DFT (r2SCAN) predicts that SrLa7Cr4Ru4O24 (space group No. 1) (remark: the magnetic order is undecided) has a highest magnetic moment on any atom of 2.34 μB, a spontaneous magnetization of 0.12 T and an energy gain of the FM state over the most stable alternative spin configuration of -26 meV per magnetic atom.
r2SCAN+U gives CrMoO4 (space group No. 14) a highest magnetic moment on any atom of 2.41 μB, a spontaneous magnetization of 0.73 T, a spin polarization ratio at the Fermi energy (absolute value) of 100 % and an energy gain of the FM state over the most stable alternative spin configuration of 37 meV per magnetic atom.
DFT (r2SCAN) gives U2SbN2 (space group No. 139) a highest magnetic moment on any atom of 1.37 μB, a spontaneous magnetization of 0.37 T, a spin polarization ratio at the Fermi energy (absolute value) of 98 % and an energy gain of the FM state over the most stable alternative spin configuration of 29 meV per magnetic atom.
DFT (r2SCAN) predicts that TiFeCo2 (space group No. 123) has a highest magnetic moment on any atom of 3.13 μB, a spontaneous magnetization of 1.31 T, a spin polarization ratio at the Fermi energy (absolute value) of 32 % and an energy gain of the FM state over the most stable alternative spin configuration of 121 meV per magnetic atom.
DFT (r2SCAN) predicts that Magnéli phase Ti8O15 (remark: the magnetic order is undecided) has a highest magnetic moment on any atom of 0.31 μB, a spontaneous magnetization of 0.05 T, a spin polarization ratio at the Fermi energy (absolute value) of 89 % and an energy gain of the FM state over the most stable alternative spin configuration of -2 meV per magnetic atom.
r2SCAN+U+rVV10 predicts that Cu3PdSi4O12 (space group Pmma) has a highest magnetic moment on any atom of 0.74 μB, a spontaneous magnetization of 0.00 T and an energy gain of the FM state over the most stable alternative spin configuration of -1 meV per magnetic atom.
r2SCAN+U gives BiCuO3 (space group No. 161) a highest magnetic moment on any atom of 0.81 μB, a spontaneous magnetization of 0.00 T and an energy gain of the FM state over the most stable alternative spin configuration of -149 meV per magnetic atom.
r2SCAN+U+rVV10 gives Co9Ti3Si16B2O50 (space group No. 1) (remark: the magnetic order is undecided) a highest magnetic moment on any atom of 2.57 μB, a spontaneous magnetization of 0.08 T and an energy gain of the FM state over the most stable alternative spin configuration of -8 meV per magnetic atom.